Computed values

Task: estimate the LDA result for palladium thallium arsenide (Pd5TlAs) [No. 123].
Answer: N(E) within ~0.4 eV of E_F 0.234 states/eV per atom

Task: estimate the PBEsol result for the (100) face of hafnium titanium oxide (HfTiO4) [No. 5] (7.3 Å film).
Answer: mean nearest-neighbour (NN) spacing 1.874 angstrom, geometric slab thickness excluding atomic radii 6.670 angstrom and separation of the closest pair of atoms 1.789 angstrom

Q: What does PBEsol give for the intermetallic YPtZn (110) surface [No. 107] (5.0 Å film)?
A: The surface energy γ is 1.0 J m-2.

Task: estimate the PBE+D3 result for the Al2AsSb (11-20) surface [No. 160] (6.3 Å film) (remark: doubtful: it includes the strain energy of another functional's geometry).
Answer: surface energy γ 0.8 J m-2

Task: estimate the HSE03 result for tin carbide (SnC) [No. 186].
Answer: calculated largest energy gap near the Fermi level 1.587 eV and calculated E_LUMO − E_HOMO 1.587 eV

Q: What does PBEsol give for chromium manganese selenide (CrMn2Se3) [No. 71]?
A: The unit cell dimension a is 3.707 angstrom, the lattice parameter b is 5.260 angstrom, the c-axis length is 11.12 angstrom, the ρ is 6.111 g/cc, the mean nearest-neighbour (NN) spacing is 2.604 angstrom and the separation of the closest pair of atoms is 2.592 angstrom.

Task: estimate the GFN1-xTB (tight binding) result for neutral interstitial fluorine (F_{i}) in niobium molybdenum sulfide (NbMoS4) [No. 51] (24-atom cell).
Answer: N(E) within ~0.4 eV of E_F 0.599 states/eV per atom

Q: What does PBE give for the (110) surface of CaMgGe [F-43m] (19.2 Å film)?
A: The CBM depth below vacuum is 3.0 eV.

Task: estimate the PBE result for a neutral vacant lithium site (Va_{Li}) (next to 10 Li and 4 Mg) in intermetallic Li3Mg2 [No. 2] (35-atom cell).
Answer: average outward displacement of the defect's nearest neighbors -0.049 angstrom and max. displacement of host atoms 0.289 angstrom

Task: estimate the PBE result for the (101) face of sodium gallium selenide (NaGaSe2) [No. 140] (4.9 Å film).
Answer: CBM depth below vacuum 2.5 eV

Task: estimate the PBEsol result for cobalt germanide (CoGe) [No. 221].
Answer: largest local spin magnetic moment μ_spin 0.699 μB

Task: estimate the PBE+D4 result for 4H-GaSe.
Answer: E_form -0.6 eV per atom
In the lab, GaSe (phase not stated) shows a formation enthalpy of -161.2 kJ/mol.

Task: estimate the r2SCAN result for neutral interstitial hydrogen (H_{i}) in rutile HfO2 (24-atom cell, O-rich) (remark: doubtful: it includes the strain energy of another functional's geometry).
Answer: formation energy E_f 2.8 eV

Q: What does WC give for the (010) surface of MgFeF4 [Cmmm] (10.2 Å film)?
A: The work function φ is 4.3 eV.

Task: estimate the PBE result for Zn5Se2Te3 [No. 160] (remark: without LO-TO splitting).
Answer: highest Γ-point phonon frequency 214 cm-1

Q: What does PBEsol give for neutral interstitial aluminum (Al_{i}) in intermetallic BaAl4 [No. 139] (25-atom cell, Ba-rich)?
A: The formation energy E_f is 3.0 eV.